* GaAlCa₂O₅ (space group Cm): DFT (LDA) (remark: doubtful: it includes the strain energy of another functional's geometry) energy of mixing ΔE_mix (reference states: Ca₂Al₂O₅ and Ca₂Ga₂O₅, both in space group Fmmm) 1.249 meV atom⁻¹
* GaAl₃Ca₄O₁₀ (space group C2/m): LAK (remark: doubtful: it includes the strain energy of another functional's geometry) energy of mixing ΔE_mix (reference states: Ca₂Al₂O₅ and Ca₂Ga₂O₅, both in space group Fmmm) 2.925 meV atom⁻¹